At the OFR2 level, Hg<sub>2</sub>MgTe<sub>3</sub> (space group I4/mmm) (remark: doubtful: it includes the strain energy of another functional's geometry) shows an E<sub>f</sub> of -0.32 eV atom⁻¹.
According to DFT (r2SCAN), SrCoNiP<sub>2</sub> (space group F222) (chemically ordered, F222) has a calculated density of 5.322 g/cm3, a mean nearest-neighbor separation of 2.398 Å, a unit-cell edge length a of 5.370 Å, a unit-cell parameter b of 11.34 Å and a c lattice constant of 16.43 Å.
At the DFT (r2SCAN) level, Os<sub>2</sub>Ir (space group C2/m) shows a D(E) averaged from about 0.2 eV below to about 0.2 eV above E<sub>F</sub> of 0.768 states/eV per atom.
At the MS-B86bl level, Cd2K2SSeTe (space group Cm, No. 8) shows a calculated smallest direct gap of 1.687 eV.
According to DFT (PBEsol), In<sub>3</sub>PBi<sub>2</sub> (space group P4/mmm) has a lowest Γ-point phonon frequency excluding acoustic modes (imaginary reported as negative) of 22.39 cm-1.
According to DFT (PBEsol), tetragonal MnRh<sub>2</sub>Sb has a lowest Γ-point phonon frequency excluding acoustic modes (imaginary reported as negative) of 100.9 cm-1.
At the hybrid DFT (HSE06) level, BaLa<sub>2</sub>Nb<sub>2</sub>O<sub>9</sub> (space group I4/mmm) (uniaxially strained by -0.5% along [100]) shows a calculated smallest direct gap of 3.177 eV, a strain energy of 0.333 meV atom⁻¹ and a uniaxial stress σ (positive in tension) of -1.398 GPa.
At the DFT (PBEsol) level, CaLaY<sub>2</sub>Te<sub>4</sub> (space group P2/m) shows a D(E) averaged from about 0.2 eV below to about 0.2 eV above E<sub>F</sub> of 0.524 states/eV per atom, a G<sub>Hill</sub> of 27.63 GPa, a Young's modulus (Voigt–Reuss–Hill average) of 71.74 GPa, a Poisson's ratio (Hill) of 0.298, a v<sub>L</sub> (polycrystal) of 3.989 km/s and a polycrystalline shear wave velocity of 2.139 km/s.